Q: What does DFT (r2SCAN) give for CaLaGa₃OS₆ (space group P2₁, no. 4) (remark: signs depend on the cell's orientation)?
A: The r41^el is -0.74 pm/V, the r63^el is -0.69 pm/V, the r52^el is -0.69 pm/V, the r32^el is -0.16 pm/V, the r22^el is 0.04 pm/V and the r12^el is -0.05 pm/V.